Simulation summary

Formula  Space group  Case  Method  Remark  Surface energy [J/m2]
SrSnF6  Fm-3m, cubic  (0 0 1) facet, 17.5 Å thick  LDA  doubtful: it includes the strain energy of another functional's geometry  0.33
YPd2Ga  Pnma, orthorhombic  (0 0 1) facet, 8.3 Å thick  GGA-PBEsol  -  1.47
Ag4Al3  R-3m  (11-20) surface, 5.8 Å film  LDA  -  1.36
Ag2In  Pnma  (100) surface, 11.9 Å film  HISS  doubtful: it includes the strain energy of another functional's geometry  0.85
BaTiO3 (barium titanate)  P21/m, monoclinic  (0 0 1) facet, 6.3 Å thick  PET-OMat-S (machine-learned potential)  -  0.32
Pt3Pd  P63/mmc, hexagonal  (10-10) facet, 9.4 Å thick  r²SCAN  -  1.31
BaSn2O3  Imma  (001) surface, 10.3 Å film  r²SCAN  -  0.27
VMo  Pm-3m, cubic  (1 1 0) facet, 6.4 Å thick  HSE  doubtful: it includes the strain energy of another functional's geometry  3.18
Au2Cu  P-62m, hexagonal  (10-10) facet, 19.5 Å thick  PET-OMat-S (machine-learned potential)  -  0.94
Au2Cu13  P-1, triclinic  (0 0 1) facet, 11.0 Å thick  EAM (force field)  -  1.48
Ti2Pd2AlSb  I-42d, tetragonal  (1 1 0) facet, 4.3 Å thick  mBEEF  doubtful: it includes the strain energy of another functional's geometry  1.62
CaZnPb  P63mc, hexagonal  (10-10) facet, 12.2 Å thick  HSE  doubtful: it includes the strain energy of another functional's geometry  1.00
CsLiPbSe2  C2/m  (110) surface, 8.6 Å film  GGA-PBEsol  -  0.25
Nb5Se4  I4/m, tetragonal  (0 0 1) facet, 6.8 Å thick  PET-MAD-S 1.6 (machine-learned potential)  -  1.35
Y2Ge3  Immm, orthorhombic  (0 0 1) facet, 8.3 Å thick  r²SCAN  -  1.82
K2BeO2  P21/c  (010) surface, 8.6 Å film  GGA-PBEsol  -  0.41